First-principles data

* ordered Sc<sub>3.5</sub>In<sub>1.5</sub>N (Cmmm, No. 65): r2SCAN Sc 3d PDOS at E<sub>F</sub> (states/eV/Sc atom) 0.71, In 5s PDOS at E<sub>F</sub> (states/eV/In atom) 0.013, In 5p PDOS at E<sub>F</sub> (states/eV/In atom) 0.13, N 2p PDOS at E<sub>F</sub> (states/eV/N atom) 0.021
* Ge2 Pd1 Yb1 (Immm, No. 71): r2SCAN Yb 5d PDOS at E<sub>F</sub> (states/eV/Yb atom) 0.32, Yb 4f PDOS at E<sub>F</sub> (states/eV/Yb atom) 1.24, Pd 4d PDOS at E<sub>F</sub> (states/eV/Pd atom) 0.17, Ge 4s PDOS at E<sub>F</sub> (states/eV/Ge atom) 0.029, Ge 4p PDOS at E<sub>F</sub> (states/eV/Ge atom) 0.27
* Cl9 Cu2 Ni1 Rb3 (P-3m1, No. 164): r²SCAN+U Cu 3d PDOS at E<sub>F</sub> (states/eV/Cu atom) 0.45, Ni 3d PDOS at E<sub>F</sub> (states/eV/Ni atom) 0.079, Cl 3p PDOS at E<sub>F</sub> (states/eV/Cl atom) 0.15
* Bi2 Si2 Zr5 (Cmce, No. 64): r2SCAN Zr 4d PDOS at E<sub>F</sub> (states/eV/Zr atom) 0.96, Si 3p PDOS at E<sub>F</sub> (states/eV/Si atom) 0.13, Bi 6s PDOS at E<sub>F</sub> (states/eV/Bi atom) 0.019, Bi 6p PDOS at E<sub>F</sub> (states/eV/Bi atom) 0.17
* Cu4 Na1 Sb2 (R-3m, No. 166): r2SCAN Cu 3d PDOS at E<sub>F</sub> (states/eV/Cu atom) 0.11, Sb 5s PDOS at E<sub>F</sub> (states/eV/Sb atom) 0.017, Sb 5p PDOS at E<sub>F</sub> (states/eV/Sb atom) 0.50
* La2Mo2Si2C (C2/m): r2SCAN La 5d PDOS at E<sub>F</sub> (states/eV/La atom) 0.20, La 4f PDOS at E<sub>F</sub> (states/eV/La atom) 0.028, Mo 4d PDOS at E<sub>F</sub> (states/eV/Mo atom) 0.43, Si 3p PDOS at E<sub>F</sub> (states/eV/Si atom) 0.038, C 2p PDOS at E<sub>F</sub> (states/eV/C atom) 0.030
* Ca5 Cu4 Mg1 (C2/m, No. 12): r2SCAN Ca 3d PDOS at E<sub>F</sub> (states/eV/Ca atom) 0.57, Cu 3d PDOS at E<sub>F</sub> (states/eV/Cu atom) 0.055
* Hf2 Zn1 Zr1 (P4/mmm, No. 123): r2SCAN Hf 5d PDOS at E<sub>F</sub> (states/eV/Hf atom) 1.08, Zr 4d PDOS at E<sub>F</sub> (states/eV/Zr atom) 0.74, Zn 3d PDOS at E<sub>F</sub> (states/eV/Zn atom) 0.015
* C1 La1 Mn2 Si2 Y1 (Cm, No. 8): r2SCAN La 5d PDOS at E<sub>F</sub> (states/eV/La atom) 0.19, La 4f PDOS at E<sub>F</sub> (states/eV/La atom) 0.036, Y 4d PDOS at E<sub>F</sub> (states/eV/Y atom) 0.18, Mn 3d PDOS at E<sub>F</sub> (states/eV/Mn atom) 0.32, Si 3p PDOS at E<sub>F</sub> (states/eV/Si atom) 0.15, C 2p PDOS at E<sub>F</sub> (states/eV/C atom) 0.063
* Cr4 Hf2 Si5 (Ibam, No. 72): r2SCAN Hf 5d PDOS at E<sub>F</sub> (states/eV/Hf atom) 0.51, Cr 3d PDOS at E<sub>F</sub> (states/eV/Cr atom) 0.81, Si 3p PDOS at E<sub>F</sub> (states/eV/Si atom) 0.092
* Ru5 Sc1 V4 (P4/mmm, No. 123): r2SCAN Sc 3d PDOS at E<sub>F</sub> (states/eV/Sc atom) 0.22, V 3d PDOS at E<sub>F</sub> (states/eV/V atom) 1.47, Ru 4d PDOS at E<sub>F</sub> (states/eV/Ru atom) 0.50
* Zr3NiRhAuZn3 (P-6): r2SCAN Zr 4d PDOS at E<sub>F</sub> (states/eV/Zr atom) 0.84, Ni 3d PDOS at E<sub>F</sub> (states/eV/Ni atom) 0.39, Rh 4d PDOS at E<sub>F</sub> (states/eV/Rh atom) 0.21, Au 5d PDOS at E<sub>F</sub> (states/eV/Au atom) 0.061, Zn 3d PDOS at E<sub>F</sub> (states/eV/Zn atom) 0.008
* Cu4 Ir1 Zr5 (P4/mmm, No. 123): r2SCAN Zr 4d PDOS at E<sub>F</sub> (states/eV/Zr atom) 0.80, Ir 5d PDOS at E<sub>F</sub> (states/eV/Ir atom) 0.54, Cu 3d PDOS at E<sub>F</sub> (states/eV/Cu atom) 0.13
* Au3 Cu1 Pd2 (Cmmm, No. 65): r2SCAN Pd 4d PDOS at E<sub>F</sub> (states/eV/Pd atom) 0.48, Cu 3d PDOS at E<sub>F</sub> (states/eV/Cu atom) 0.088, Au 5d PDOS at E<sub>F</sub> (states/eV/Au atom) 0.12
* LaCo2SnN (Cmcm): r2SCAN La 5d PDOS at E<sub>F</sub> (states/eV/La atom) 0.26, La 4f PDOS at E<sub>F</sub> (states/eV/La atom) 0.081, Co 3d PDOS at E<sub>F</sub> (states/eV/Co atom) 0.56, Sn 5s PDOS at E<sub>F</sub> (states/eV/Sn atom) 0.019, Sn 5p PDOS at E<sub>F</sub> (states/eV/Sn atom) 0.20, N 2p PDOS at E<sub>F</sub> (states/eV/N atom) 0.18
* Fe7 Mn2 Y3 (R-3m, No. 166): r2SCAN Y 4d PDOS at E<sub>F</sub> (states/eV/Y atom) 0.28, Mn 3d PDOS at E<sub>F</sub> (states/eV/Mn atom) 0.22, Fe 3d PDOS at E<sub>F</sub> (states/eV/Fe atom) 0.33
* Cr1 Fe11 La1 (Imm2, No. 44): r2SCAN La 5d PDOS at E<sub>F</sub> (states/eV/La atom) 0.43, La 4f PDOS at E<sub>F</sub> (states/eV/La atom) 0.055, Cr 3d PDOS at E<sub>F</sub> (states/eV/Cr atom) 0.48, Fe 3d PDOS at E<sub>F</sub> (states/eV/Fe atom) 0.52
* Al5 Cr1 Ru6 (Cmmm, No. 65): r2SCAN Cr 3d PDOS at E<sub>F</sub> (states/eV/Cr atom) 0.54, Ru 4d PDOS at E<sub>F</sub> (states/eV/Ru atom) 0.87, Al 3p PDOS at E<sub>F</sub> (states/eV/Al atom) 0.10
* Ga4 Ti3 Zn1 (Pmna, No. 53): r2SCAN Ti 3d PDOS at E<sub>F</sub> (states/eV/Ti atom) 1.02, Zn 3d PDOS at E<sub>F</sub> (states/eV/Zn atom) 0.010, Ga 4s PDOS at E<sub>F</sub> (states/eV/Ga atom) 0.013, Ga 4p PDOS at E<sub>F</sub> (states/eV/Ga atom) 0.13
* Hf8 Pd3 Zn1 (P4/mmm, No. 123): r2SCAN Hf 5d PDOS at E<sub>F</sub> (states/eV/Hf atom) 0.56, Pd 4d PDOS at E<sub>F</sub> (states/eV/Pd atom) 0.22, Zn 3d PDOS at E<sub>F</sub> (states/eV/Zn atom) 0.010
* Cd2 F9 Fr3 K1 (P-3m1, No. 164): r2SCAN Cd 4d PDOS at E<sub>F</sub> (states/eV/Cd atom) 0.41, F 2p PDOS at E<sub>F</sub> (states/eV/F atom) 0.37
* Ag2SbBr6 (Pnnm): r²SCAN+rVV10 Ag 4d PDOS at E<sub>F</sub> (states/eV/Ag atom) 0.71, Sb 5s PDOS at E<sub>F</sub> (states/eV/Sb atom) 0.80, Sb 5p PDOS at E<sub>F</sub> (states/eV/Sb atom) 0.022, Br 4p PDOS at E<sub>F</sub> (states/eV/Br atom) 0.81
* SmOsSi3 (I4mm): r2SCAN Sm 5d PDOS at E<sub>F</sub> (states/eV/Sm atom) 0.28, Os 5d PDOS at E<sub>F</sub> (states/eV/Os atom) 0.49, Si 3p PDOS at E<sub>F</sub> (states/eV/Si atom) 0.20
* Ag2 La1 Pd5 (I4/mmm, No. 139): r2SCAN La 5d PDOS at E<sub>F</sub> (states/eV/La atom) 0.31, La 4f PDOS at E<sub>F</sub> (states/eV/La atom) 0.025, Pd 4d PDOS at E<sub>F</sub> (states/eV/Pd atom) 0.091, Ag 4d PDOS at E<sub>F</sub> (states/eV/Ag atom) 0.048
* La2Rh2AsPO2 (P4mm): r2SCAN La 5d PDOS at E<sub>F</sub> (states/eV/La atom) 0.14, La 4f PDOS at E<sub>F</sub> (states/eV/La atom) 0.046, Rh 4d PDOS at E<sub>F</sub> (states/eV/Rh atom) 0.71, As 4s PDOS at E<sub>F</sub> (states/eV/As atom) 0.005, As 4p PDOS at E<sub>F</sub> (states/eV/As atom) 0.42, P 3p PDOS at E<sub>F</sub> (states/eV/P atom) 0.38
* Hf3 Sc2 Si4 (P2<sub>1</sub>/c, No. 14): r2SCAN Sc 3d PDOS at E<sub>F</sub> (states/eV/Sc atom) 0.81, Hf 5d PDOS at E<sub>F</sub> (states/eV/Hf atom) 0.95, Si 3p PDOS at E<sub>F</sub> (states/eV/Si atom) 0.11
* Au3 Pd1 Zn4 (Pmma, No. 51): r2SCAN Pd 4d PDOS at E<sub>F</sub> (states/eV/Pd atom) 0.20, Au 5d PDOS at E<sub>F</sub> (states/eV/Au atom) 0.061, Zn 3d PDOS at E<sub>F</sub> (states/eV/Zn atom) 0.006
* Mn1 P3 (Pnma, No. 62): r2SCAN Mn 3d PDOS at E<sub>F</sub> (states/eV/Mn atom) 1.06, P 3p PDOS at E<sub>F</sub> (states/eV/P atom) 0.13
* In9 Pd4 Tb11 (Cmmm, No. 65): r2SCAN Tb 5d PDOS at E<sub>F</sub> (states/eV/Tb atom) 0.70, Pd 4d PDOS at E<sub>F</sub> (states/eV/Pd atom) 0.11, In 5s PDOS at E<sub>F</sub> (states/eV/In atom) 0.034, In 5p PDOS at E<sub>F</sub> (states/eV/In atom) 0.29
* Au3 Mg1 (Cmcm, No. 63): r2SCAN Au 5d PDOS at E<sub>F</sub> (states/eV/Au atom) 0.061
* Cu1 Ho1 P2 (P4/nmm, No. 129): r2SCAN Ho 5d PDOS at E<sub>F</sub> (states/eV/Ho atom) 0.14, Cu 3d PDOS at E<sub>F</sub> (states/eV/Cu atom) 0.11, P 3p PDOS at E<sub>F</sub> (states/eV/P atom) 0.25
* Ga2 Pt9 Sn1 (P4/mmm, No. 123): r2SCAN Pt 5d PDOS at E<sub>F</sub> (states/eV/Pt atom) 0.67, Ga 4s PDOS at E<sub>F</sub> (states/eV/Ga atom) 0.005, Ga 4p PDOS at E<sub>F</sub> (states/eV/Ga atom) 0.010, Sn 5s PDOS at E<sub>F</sub> (states/eV/Sn atom) 0.002, Sn 5p PDOS at E<sub>F</sub> (states/eV/Sn atom) 0.014